At the HSE06 level, As$_2$O$_3$ [No. 4] (layer: kind 1 of 2) shows a theoretical 1L band gap of 5.02 eV.